crystal  space group  system  experimental value  theory  remark  E_vac − EF [eV]
(100) θ-Al2Cu surface  -  12.0 Å slab  -  PBEsol  -  4.42
ZrTa4C5  C2/m  (100) surface, 18.3 Å film  Ta0.8Zr0.2C (alloy): work function 4.01 eV (polycrystal, 1800 K, effective work function for A = 120 A/cm2/K2, vacuum hot-pressed, thermionic emission)  PBEsol  -  4.47
CrOCl (chromium(III) oxide chloride)  -  neutral Cr-site vacancy (V_Cr) in a sheet, 24-atom simulation cell  -  vdW-DF-C09  doubtful  6.29
(11-20) δ-tungsten mononitride surface  -  9.9 Å slab  WN (phase not stated): work function 5 eV  PBEsol  -  4.53
IrO2 (iridium dioxide)  -  slab cut parallel to the (100) plane, thickness ≈ 11 Å, S substituted for the outermost O  -  PBEsol  -  5.35
TaS2  -  In substituting for Ta in a sheet, 8.33% In  -  PBE  doubtful: differences from other cells or methods may come from unequal k-meshes, smearings or other settings  5.21
(010) N3Ti2Zr surface  Immm, no. 71  6.6 Å slab  -  PBE  -  2.69
Fe  -  (111) film, about 8 Å thick, with Ni for the outermost Fe  -  PBE  -  4.41
(100) PdPt surface  P4/nmm, no. 129  6.9 Å slab  -  r2SCAN  -  4.83
(010) Al2CoCu surface  Pmc2_1, no. 26  5.1 Å slab  -  vdW-DF-C09  -  4.44
La2Ni2In  P4/mbm  (100) surface, 7.5 Å film  -  r2SCAN  -  2.57
(100) AlGa2Sb3 surface  Imm2, no. 44  6.5 Å slab  -  PBEsol  -  4.79